Calculations on KNa₂Pb₃Mg₃In₃Se₁₂ (space group Imma, No. 74) with r²SCAN yield a K_0 of 54 GPa.

With HSE06, with r2SCAN's spin-orbit correction and a shift set by hand, we obtain for NaSbTeO₆ (space group P321, No. 150) (wavelength: 248, thickness: 2000, diameter: 80, bias: 5, gap: HSE06, bands: semilocal, shift: 0.97) (remark: with an input set by hand) a theoretical photodiode E_g of 4.38 eV.

With HSE, we obtain for In2TeS4 (space group I4/m) a theoretical bandgap of 2.4 eV.

Calculations on AgAl2Ge2As5 (space group C2) with r²SCAN yield a net magnetic moment μ of 0.0 μB per atom.

With r²SCAN, we obtain for a (112̄0) slab of Ta₆Zn₇ (space group R3̄m, No. 166) a surface energy γ of 2.4 J/m².

Calculations on Ni9O13 (space group C2/m) with r2SCAN+U yield an average volume per atom of 10 Å^3/atom.

With HSE, we obtain for Au₇InGa₃Rh₃O₁₄ (space group P3̄, No. 147) a theoretical E_g^SOC of 1.54 eV.

Calculations on Sr₂B₆O₁₁ (space group P1̄, No. 2) with r2SCAN+rVV10 yield a net magnetic moment μ of 0.0 μB per atom.